Simulation summary

compound & space group & method & calculated minimum vertical gap between the valence and conduction bands [eV] \\
\hline
TlLiBr$_4$ & P2$_1$/c & HSE06 & 2.70 \\
SrCaU2O8 & R-3m & HSE06 & 3.78 \\